DFT results

Crystal	Symmetry	System	Functional	E (small strain) [GPa]
hexagonal ZnO	P6_3mc, #186	WZ, [10-10] compression, other σ_ij = 0	DFT (r2SCAN)	121
tetragonal SnO2	P4_2/mnm, #136	rutile type, tensile loading in the [001] direction, transverse and shear stresses relaxed	DFT (r2SCAN)	330
orthorhombic IrSi	Pnma, #62	MnP prototype, b < a < c setting, [010] tensile loading, other stresses relaxed to zero	DFT (r2SCAN)	97
ZrN	Fm-3m	in tension along [210], other stresses relaxed	DFT (r2SCAN)	397